Calculated properties

We ran r²SCAN on the In_Hf–Si_Hf complex in monoclinic hafnium oxide (space group P2₁/c) (charge -1, C1 symmetry, local vibrational mode: the highest of 2, mainly a stretch of O-Si) and found that its normalized kinetic energy distribution (KED) weight in the mode for a neighboring O atom 1.63 Å away from the defect's Si is 0.74, its mode kinetic energy fraction on the defect Si is 0.18 and its normalized kinetic energy distribution (KED) weight in the mode for a neighboring O atom 1.70 Å away from the defect's Si is 0.03.